First-principles data

Q: What does rev-vdW-DF2 give for Pb incorporated on the Ag sublattice in Ti2Ag (I4/mmm) (1-in-9 replacement)?
A: The density of states within about 0.4 eV of the Fermi level is 0.889 states/eV per atom.